* Al1 B1 N2 in P3m1, (0001) plane strained biaxially by -3%: GW (G0W0@PBEsol) theoretical lowest direct bandgap 6.619 eV
* Mg5 O6 Zn1 in C2/m: DFT-PBE theoretical lowest direct bandgap 3.477 eV
* ordered Hf₀.₅Ti₀.₅GeO₄ in C2/m: GW (G0W0@PBE) theoretical lowest direct bandgap 3.127 eV
* K4 P2 Zn1 in R3̄m, +4.5% biaxial (0001) strain at constant perpendicular cell length: DFT-PBE theoretical lowest direct bandgap 0.923 eV